[r2SCAN] ordered TaW0.5Mo0.5 (F-43m), Nb_Mo center, 1 of 8 replaced: N(E) within ~0.4 eV of E_F = 0.750 states/eV per atom
[HSE12s+SOC] HfNb2Mo8 (C2/m): N(E) within ~0.4 eV of E_F = 0.493 states/eV per atom
[r2SCAN] GeCr2VSe6 (R3): N(E) within ~0.4 eV of E_F = 0.332 states/eV per atom, spin polarisation in the vicinity of the Fermi level = 38.03 %, largest on-site spin moment = 3.050 μ_B
[PBEsol] IrO2 (P42/mnm), Lu substituting for Ir, 1 in 8: N(E) within ~0.4 eV of E_F = 0.504 states/eV per atom
[HSE06] La2IrNi4Sb3 (P-4m2), Sn_Sb center (4-fold site), 16.7% Sn doping: N(E) within ~0.4 eV of E_F = 0.627 states/eV per atom
[r2SCAN+SOC] Ta6CN2 (P-3m1), neutral C_N center, periodic cell with 36 atoms: N(E) within ~0.4 eV of E_F = 0.367 states/eV per atom
[r2SCAN+D3(BJ)-ATM] Sc4Pt2PdAg (R-3m), neutral Sc_Ag center, periodic cell with 32 atoms: N(E) within ~0.4 eV of E_F = 0.773 states/eV per atom
[HSEsol] RuIr3Si2 (Pmc2_1): N(E) within ~0.4 eV of E_F = 0.329 states/eV per atom
[PBEsol] CaAu4Al8Si (P4mm): N(E) within ~0.4 eV of E_F = 0.280 states/eV per atom
[TM] Y2SiSe (P4/mmm), neutral v_Y center (next to 4 Se and 2 Si), periodic cell with 32 atoms: N(E) within ~0.4 eV of E_F = 0.374 states/eV per atom
[r2SCAN] ordered Ge2.5Si2.5C (P1): N(E) within ~0.4 eV of E_F = 0.108 states/eV per atom
[r2SCAN+rVV10] TaWMo2Se8 (Cm), neutral Mo_i center, periodic cell with 24 atoms (remark: doubtful: the cells may differ in a second way, such as a distortion that only some of them made, so their differences needn't come from the stated change): N(E) within ~0.4 eV of E_F = 0.220 states/eV per atom
[HISS] MoReS3Se (Pmm2): N(E) within ~0.4 eV of E_F = 0.363 states/eV per atom
[HSE06] Y4As3Te (Pmmm), P_Te center, 1 of 4 replaced: N(E) within ~0.4 eV of E_F = 0.177 states/eV per atom
[HSE06] YTiNbIr2 (I-4m2): N(E) within ~0.4 eV of E_F = 0.515 states/eV per atom
[HSE06] LaPtIn3 (I4mm): N(E) within ~0.4 eV of E_F = 0.382 states/eV per atom